Crystal	Space group	Case	Functional	Remark	Result
hydroxylated monoclinic HfO₂(1̄11) slab carrying 2.3 bridging and 2.3 terminal OH groups per square nanometer	-	band of the twist of CH2 bonded to two C (mixed with the rock of CH3 bonded to C; one mode per cell) at the reacting site after the step O-H* + Ru(EtCp)(dmpd) → O-Ru(EtCp)* + Hdmpd (dmpd = 2,4-dimethylpentadienyl), lateral cell size 1.3 nm²	r2SCAN+rVV10	such values missed their lab check in r2SCAN+rVV10; the product may have lower forms	harmonic wavenumber 1293 cm-1; harmonic wavenumber with D in place of H 987 cm-1
bare (111)-oriented platinum surface	-	ordered monolayer of the alcohol C12H26O (R-OH → RO* + ½ H2, R = dodecyl), Γ = 4.28 molecules nm⁻², 2/cell	rev-vdW-DF2	this kind of calculation missed its lab check; such tilts were far too large	mean tilt of the tails from the surface normal 42.5 degrees
hydroxylated h-La₂O₃(0001) (rearranged, surface OH) after OH → Br substitution at 2.5 nm⁻²	-	reaction OH(surface) + HBr(g) → Br(surface) + H2O(g), lateral cell area of 1.20 nm²	RPBE//r2SCAN+rVV10	not checked against measurements; a rebuilt layer, which a real surface needn't reach	mean reaction energy (from zero up to this coverage) -1.12 eV; mean reaction energy (from 0.8 per nm² up to this coverage) -1.11 eV
otherwise clean Ge(001)-2×1	-	reaction H* + Br* → HBr(g) (recombinative desorption) at neighbouring atoms of two dimers in one row (Ge-H and Sn-Br), 2.56 nm² cell	rev-vdW-DF2//r2SCAN+rVV10	r2SCAN+rVV10 missed its lab check on barriers; no saddle was found	activation barrier 1.51 eV
amorphous InZnO_x (In/Zn = 1/2)	-	In atom (bonded to 5 O; 3.79 Å from the defect) at an O vacancy (charge 0; the missing O was bonded to 2 In and 2 Zn; nearest metals In at 1.5 Å, Zn at 1.9 Å, Zn at 2.4 Å, In at 2.5 Å and Zn at 2.9 Å)	HSE06 on r2SCAN geometries	such values missed their lab check, which had only other elements; a learned potential made the glass; includes a lasting rearrangement of the glass	quadrupole coupling C_Q of ¹¹⁵In -231 MHz
interstitial H near the interface of amorphous HfO2 on monolayer MoS2	-	0.4 Å into the monolayer MoS2 from interface 2, bonded to 1 O at charge +1, bonded to 1 S at charge -1	HSE06+D3(BJ)	one site in one model; one charge is only metastable; this method missed its lab check	transition level above valence band of monolayer MoS2 (+1/0) 4.30 eV; transition level below conduction band of monolayer MoS2 (+1/0) -2.18 eV; transition level above valence band of amorphous HfO2 (+1/0) 5.21 eV; transition level below conduction band of amorphous HfO2 (+1/0) 0.34 eV; transition level above valence band of monolayer MoS2 (+1/-1) 3.01 eV; transition level below conduction band of monolayer MoS2 (+1/-1) -0.89 eV
Sr and Hf co-doped wurtzite AlN (25% and 25% of cation sites, respectively)	-	no applied stress, one quasirandom Al₂₄Sr₁₂Hf₁₂N₄₈ supercell, single-domain homogeneous reversal by way of the h-BN-type structure	LDA	the same calculation in r2SCAN+rVV10 missed its lab check; real films switch at far lower fields	intrinsic coercive field from the path's steepest slope (forward) 24.7 MV/cm; intrinsic coercive field from the path's steepest slope (backward) 15.5 MV/cm
Au on Si's site near the interface of pseudomorphic Si0.75Ge0.25 on Si(001)	-	2.0 Å into the Si from interface 1, at a site bonded to 4 Si	HSE06	one site in one model	net spin moment (charge state +2) 1 μB; length of the Au atom's shortest bond, to Si (charge state +2) 2.441 Å; intrinsic atomic orbital (IAO) charge of the Au atom (charge state +2) 0.59 e; largest Hirshfeld spin of one atom, on Au (charge state +2) 0.18 μB
Si vacancy containing added H near the interface of HfSiO₄ with the (001) face of Si	-	3.1 Å deep in Si, interface 1, top HfSiO₄/Si(001) interface	r²SCAN	one site in one model; includes a wider rearrangement of the stack; the defect moves or rebonds away from this site; not checked against measurements	binding energy (positive if bound) relative to a free H atom (charge 0 before and after) 2.01 eV; binding energy (positive if bound) relative to a free H atom (charge -1 before and after) 2.45 eV; binding energy (positive if bound) relative to a free H atom (Fermi level at mid-gap of Si) 2.01 eV; binding energy (positive if bound) relative to a free H atom (Fermi level at the CBM of Si) 2.19 eV
SiH(NMe2)3 adsorbed on bare GaAs(110)	-	intact molecule, surface coverage 0.74 nm^-2	r2SCAN+rVV10	-	deformation energy of the surface 0.41 eV; deformation energy of the adsorbate 0.65 eV; interaction energy of the deformed adsorbate and surface -2.08 eV; nonlocal dispersion term of the adsorption energy -0.63 eV
SiH₂I₂* dissociation to SiH₂I* + I* on the (100) face of Ni-terminated δ-Ni₂Si, axes chosen so that b < a < c, carrying 13.4 Si per nm²	-	simulation cell of 1.05 nm² in the surface plane	harmonic transition-state theory on r2SCAN+rVV10//rev-vdW-DF2	the same calculation in rev-vdW-DF2 missed its lab check on clean surfaces' barriers; the surface itself rearranges; the saddle is mainly another motion than the bond's breaking	log10 of the forward rate constant in s⁻¹ (200 °C) 9.9; log10 of the forward rate constant in s⁻¹ (300 °C) 10.3; log10 of the forward rate constant in s⁻¹ (400 °C) 10.6; log10 of the backward rate constant in s⁻¹ (300 °C, per site at unit coverages) -7.8; log10 of the reaction probability per collision from the gas (300 °C) -1.3
the reaction cyclo[C(CH2CH3)CH2CH2CH2CH]* → cyclo[C(CH2CH3)CH2CH2CHCH]* + H* on Ir(100)	-	-	rev-vdW-DF2	this method missed its lab check	activation barrier from the adsorbed reactant 0.37 eV; energy of the transition state relative to the gas-phase reactant -1.45 eV
C-type scandium oxide	-	argon interstitial (Arᵢ)	DD-RSH-CAM	-	distance from the Ar atom to its nearest neighbour, O (charge 0) 2.43 Å; distance from the Ar atom to its nearest neighbour, O (charge -1) 2.38 Å; distance from the Ar atom to its nearest neighbour, O (charge -2) 2.36 Å
bare TiN(100)	-	surface Ti atom (bonded to 5 N, and to Si of the adsorbate; 0.1 Å below the adsorbate-free surface's top heavy atom) beside intact adsorbed SiI4, coverage 0.86 per nm²	PBEsol ΔSCF on r2SCAN+rVV10 geometries	its lab check passed, but had no case like this; partly dissociated, with a bond stretched by over 18%; at best metastable, as a reacted form is lower	core-level Ti 2p3/2 binding-energy shift (relative to the substrate's own line) -0.14 eV
amorphous InGaZnO_x (In/Ga/Zn molar ratio 2/3/1)	-	O atom (bonded to 3 In; 3.86 Å from the defect) at an O vacancy holding two H (charge 0; as two H on metals; the missing O was bonded to 1 In and 2 Ga; nearest metals Ga at 2.0 Å, In at 2.1 Å, Ga at 2.5 Å, In at 3.0 Å and Ga at 3.4 Å)	HSE06 on r2SCAN geometries	such values missed their lab check; a learned potential made the glass	quadrupole coupling C_Q of ¹⁷O 5.14 MHz
monoclinic HfO2(010) between W(110) electrodes with 5.6 more O per nm²	-	interstitial O (1.3 Å outside the electrode's outer plane; nearest its centre are O at 0.0 Å, W at 2.1 Å and W at 2.1 Å) in a stack	PBEsol on r2SCAN geometries	atoms' shifts narrowly missed their lab check; one small model of the interface	initial-state Hf 4f binding-energy shift caused by the defect (one atom 2.8 Å from the defect's centre) 0.21 eV; initial-state O 1s binding-energy shift caused by the defect (one atom 2.8 Å from the defect's centre) 0.13 eV; initial-state O 1s binding-energy shift caused by the defect (one atom 2.9 Å from the defect's centre) 0.03 eV; initial-state W 4f binding-energy shift caused by the defect (one atom 3.4 Å from the defect's centre, the lower in value of 2 sorts there) -0.07 eV; initial-state W 4f binding-energy shift caused by the defect (one atom 3.4 Å from the defect's centre, the higher in value of 2 sorts there) 0.03 eV; initial-state O 1s binding-energy shift caused by the defect (one atom 3.4 Å from the defect's centre) -0.03 eV
reaction AlCpCl* → AlCl* + (Cp)* on Al-terminated NiAl(100)	-	-	r2SCAN+rVV10//rev-vdW-DF2	this method puts whole depositions too far uphill; an adsorbate's ring lies on the surface, and has nearly left its metal	reaction energy (each species adsorbed separately) -0.84 eV
O-modified H:Si₀.₅Ge₀.₅(100)-(2×1) (19.6 O adsorbed per nm², initially one H per dimer atom)	-	removal of one surface atom as SiO(g), lateral cell area of 1.23 nm²	RPBE//r2SCAN+rVV10	not checked against measurements; a rebuilt layer, which a real surface needn't reach; an upper bound; one random arrangement of the alloy	removal energy (at the easiest site found, with any ligands taken from the surface) 3.83 eV
otherwise H-covered AlN(0001)	-	reaction AlCl3(g) + NH2* → NH(AlCl2)* + HCl(g) (exchange with a surface group; the two bonds swap partners) at a surface Al atom, H on three top atoms in four, a neighbouring Al bears H, 1.00 nm² cell	ωB97M-V//r2SCAN+rVV10	not checked against measurements; a higher saddle may lie on the way; a lower path may exist; no saddle was found; the surface rearranged as it relaxed	activation barrier (from the start of the path) 3.22 eV
amorphous GaZnO_x (Ga/Zn = 2/1)	-	Zn atom (bonded to 4 O; 3.51 Å from the defect) at an O vacancy (charge +2; the missing O was bonded to 2 Ga and 1 Zn; nearest metals Ga at 2.3 Å, Zn at 2.3 Å, Ga at 2.4 Å, Ga at 3.1 Å and Ga at 3.4 Å)	r²SCAN	such values missed their lab check; a learned potential made the glass	quadrupole coupling C_Q of ⁶⁷Zn 12.9 MHz; field-gradient asymmetry η 0.62
zinc-blende gallium phosphide	F4̄3m, No. 216	substitutional silver on the gallium site (Ag_{Ga}), spin state with total moment 3 μB for defect charge +1 and 2 μB for defect charge 0	HISS	the spin is unsure; such values missed their lab check	relaxation energy (charge +1, from the geometry of charge 0) 0.16 eV; Huang Rhys factor (charge +1, from the geometry of charge 0) 8.6; effective phonon energy (charge +1, along the +1/0 configuration coordinate) 17 meV; relaxation energy (charge 0, from the geometry of charge +1) 0.18 eV; Huang Rhys factor (charge 0, from the geometry of charge +1) 8.7; effective phonon energy (charge 0, along the +1/0 configuration coordinate) 18 meV
interstitial Fe atom in amorphous hydrogenated silicon carbonitride, a-SiCN:H, containing 39 at.% H	-	charge q = +1, EF − E_VBM = Eg/2, mean of the per-cell minimum-energy sites	PBEsol on r2SCAN geometries	not checked against measurements; the glass is a bond-switching model; the glass settled further in some cells	solution energy (against bulk Fe) 3.09 eV; solution energy (against a free Fe atom) -2.56 eV
cuprous oxide	Pn3̄m, No. 224	hydrogen interstitial (Hᵢ), charge +1, Cs symmetry, atom: the defect's H, with 1 O as neighbours	r²SCAN	the structure may be metastable in r2SCAN	distance H···O (to the nearest acceptor that the O-H faces) 2.15 Å; distance O···O (to the nearest acceptor that the O-H faces) 3.13 Å; angle O-H···O (to the nearest acceptor that the O-H faces) 173 degrees
SiCl₄(ads) → SiCl₃(ads) + Cl(ads) on tetragonal WSi₂(112) (Si termination, Si precoverage 14.5 nm⁻²)	-	simulation cell of 1.24 nm² in the surface plane	harmonic transition-state theory on RPBE//rev-vdW-DF2	the search may have missed a lower arrangement of the layer; the saddle is mainly another motion than the bond's breaking	log10 of the reaction probability per collision from the gas (300 °C) -11.7
amorphous InGaO_x (In/Ga = 1/5)	-	O atom (bonded to 3 Ga; 2.98 Å from the defect) at an O vacancy (charge +2; the missing O was bonded to 2 Ga; nearest metals Ga at 2.7 Å, Ga at 2.7 Å, Ga at 2.9 Å, Ga at 2.9 Å and Ga at 3.4 Å)	r²SCAN	not checked against measurements; a learned potential made the glass; includes a lasting rearrangement of the glass; without the cell's charged background, about 0.2 eV higher per unit of positive charge; with the core hole its sign may differ	initial-state O 1s binding-energy shift (relative to its element's mean in the defect-free film) -0.11 eV; initial-state O 1s binding-energy shift (relative to the same atom without the defect) -0.41 eV
bare bixbyite Y2O3(111)	-	recoil ejection of O from the surface, kicked atom O, the highest in the slab, with 3 O-Y bonds to the surface, launched at 25° to the outward surface normal, azimuth random among open directions, cell area 1.94 nm², 0 K	r2SCAN molecular dynamics	not checked against measurements	outward kinetic energy left to the O once it has escaped (estimated after a recoil of 12.43 eV) 0.21 eV; outward kinetic energy left to the O once it has escaped (estimated after a recoil of 13.11 eV) 0.80 eV; outward kinetic energy left to the O once it has escaped (estimated after a recoil of 15.1 eV) 2.54 eV
the aqueous cleavage of the Hf-O bond of Hf(OH)3-OHf(OH)3 (a cluster model of HfO2) by H3PO4	-	1 further explicit water, etchant at 1 mol/L, a path on which the metal first binds the new group	ωB97M-V/SMD//B3LYP-D4	this method missed its lab check; the metal has fewer neighbors than in many solids, so may react far more easily than its film; the metal may hold too few waters; ωB97M-V's barriers on metals are below measured ones; forms with a further bridge, which can be much lower, were left out	Gibbs energy barrier at 25 °C (largest rise from the reactants or any minimum reached first, even off the path) 59.7 kJ/mol; log10 of the Eyring rate per bond in s⁻¹ (25 °C, 1 mol/L of etchant) 2.3
H-covered diamond(111)	-	neutral Al atom on C's site, 0.88 nm² cell	r2SCAN+rVV10	this method missed its lab check	segregation energy from the eighth atomic layer to the top atomic layer (negative if favourable) -3.31 eV; segregation energy from the eighth atomic layer to the second atomic layer (negative if favourable) -1.61 eV; segregation energy from the eighth atomic layer to the third atomic layer (negative if favourable) -0.96 eV; segregation energy from the eighth atomic layer to the fourth atomic layer (negative if favourable) -0.09 eV; segregation energy from the eighth atomic layer to the top atomic layer, with that site's H gone to the gas as ½ H2 (negative if favourable) -1.34 eV
gaseous GaMe2(NEtMe)	-	name: (ethylmethylamido)dimethylgallium	G0W0@ωB97X-D3(BJ)//ωB97X-D3(BJ)	-	binding energy of occupied level 1 (counted from the highest, with levels of like energy grouped) 8.1 eV
rock-salt Zn₀.₆₇Mg₀.₃₃O with 4.17% Ga substitution and 2.08% compensating cation vacancies (both per cation site)	-	cell and ions relaxed to zero stress, single Zn₂₉Mg₁₆Ga₂O₄₈ SQS cell	r2SCAN+rVV10	-	volume per cation site 18.93 Å³
CHCN(a) → CH(a) + CN(a), CoSi₂(110), Co/Si termination	-	-	harmonic transition-state theory on rev-vdW-DF2	this method missed its lab check on barriers; the barrier may be too low, as DFT didn't follow the whole path	log10 of the forward rate constant in s⁻¹ (200 °C) 0.4; log10 of the forward rate constant in s⁻¹ (300 °C) 2.6; log10 of the forward rate constant in s⁻¹ (400 °C) 4.1; log10 of the backward rate constant in s⁻¹ (300 °C, per site at unit coverages) 5.0
dissociation of adsorbed Al(CH₃)₃Cl into adsorbed Al(CH₃)₂Cl and CH₃ on Al/Cu-terminated η2-CuAl(001) (axis setting b < c < a)	-	-	rev-vdW-DF2	this method puts whole depositions too far uphill	reaction energy (each species adsorbed separately) -0.71 eV